DFT results

r²SCAN run on LiNbO3 (R3c), LiNbO3-type structure, in biaxial tension in (11-20), equal strains in the plane, free along its normal (remark: not checked against measurements; in r2SCAN an instability sets in before the peak) finished: ideal biaxial strength (first maximum of the true stress) = 13.5 GPa, biaxial engineering strain at peak stress = 13.3 %, ideal-strength-to-biaxial-modulus ratio = 0.053